Calculated properties

Task: estimate the r²SCAN on r²SCAN+rVV10 geometries result for a C atom (in C4H11HfO3; bonded to 2 H, O and C; one of 2 alike) of the adsorbed product of the step O-Hf(OEt)3* + H2O → O-Hf(OH)(OEt)2* + EtOH (earlier: Hf(OEt)4 monomer binds at O-H and loses OEt as EtOH) on α-cristobalite SiO2(101) with 4.9 single silanols per nm² (coverage 0.61 per nm²) (remark: the product may have lower forms).
Answer: ground-state q_Bader(C) 0.54 e, net Bader charge of the core-ionized carbon atom, core-hole charge included -0.57 e and adsorbate Bader electron gain in the core-hole state (overstates charge transfer) 0.09